First-principles data

With rigid-ion Morse (force field), we obtain for anticotunnite Li2O a total-energy difference E − E_Fm-3m of 59.79 meV atom⁻¹.

With HSE06, we obtain for hexagonal Rb2O [P63/mmc, No. 194] (remark: doubtful: it includes the strain energy of another functional's geometry) a total-energy difference E − E_Fm-3m of 22.98 meV atom⁻¹.

Calculations on Sr2AuAs [R3m] with PBEsol0 (remark: doubtful: it includes the strain energy of another functional's geometry) yield a total-energy difference E − E_Fm-3m of 100.4 meV atom⁻¹.